First-principles data

crystal, space group, system, theory, remark, result
Al3Ga, Pm-3m, -, GGA-PBEsol, -, mean Fermi velocity 12.87 10⁵ m/s
Ti3Si5C8, "P3m1, No. 156", -, SCAN, doubtful: it includes the strain energy of another functional's geometry, formation energy -0.23 eV per atom
Co3B2, "P4/mbm, No. 127", 6 GPa, GGA-PBEsol, -, net magnetic moment 0.13 μB per atom
AlPS2Se2, "P1, No. 1", -, PBEsol+D3(BJ), -, hole mass (harmonic mean over directions) 0.957 m_e